First-principles data

Crystal & System & Theory & Remark & ΔE_mix vs. isostructural 2D In₂TeSe and 2D In₂SSe [meV/atom] \\
\hline
In6Te2SSe3 & sheet & revPBE & doubtful: it includes the strain energy of another functional's geometry & -7.534 \\